hydroxylated (1̄11) face of monoclinic-phase ZrO₂ bearing 4.5 bridging OH groups per square nanometer, surface Zr atom (bonded to 6 O, and to N of the adsorbate; 1.3 Å below the adsorbate-free surface's top heavy atom) beside the adsorbed product of the step O-H* + O-Hf(NEtMe)3* → (O)2Hf(NEtMe)2* + HNEtMe (earlier: Hf(NEtMe)4 binds at O-H and loses NEtMe as HNEtMe), coverage 0.75 × 10¹⁴ cm⁻²
functional: r2SCAN ΔSCF on r2SCAN+rVV10 geometries
remark: its lab check passed, but had no case like this; its calibration, in a metal, may not carry over; the product may have lower forms; less sure for a transition metal in a compound
Zr 3d5/2 core-level binding energy (CLBE, from the surface's pre-adsorption vacuum level, aligned to one measured peak): 185.99 eV